At the r2SCAN level, a Si dangling bond (backed by two O and one Si) with added F near the interface of SiO2 on Si(001) (model 2) (0.9 Å deep in a-SiO2, measured from interface 1) (remark: one site in one model; shallow levels aren't counted; a lower structure may be missing) shows a charge state of lowest formation energy over the whole Si band gap of 0.00 e.